gaseous Co(EtCp)(OH) (name: (ethylcyclopentadienyl)(hydroxo)cobalt) was studied in ωB97X-D3(BJ), where its shortest center-to-ligand Co-C distance equals 2.163 angstrom, its center-to-ligand d_max(Co–C) equals 2.288 angstrom, its distance between Co and O equals 1.789 angstrom and its EtCp-Co-O angle equals 160 degrees.
Within ωB97X-D3(BJ), gaseous CoCp(NMe3)⁻ (quartet, in loosely held pieces, anion of: (cyclopentadienyl)(trimethylamine)cobalt) (remark: the ion is at best metastable) is found to have a shortest cobalt–carbon distance of 2.219 angstrom and a distance between Co and N of 4.868 angstrom.